First-principles data

r2SCAN+rVV10 run on monoclinic Be(N3)Cl [P2/c] finished: total magnetic moment per atom = 0.00 Bohr magnetons per atom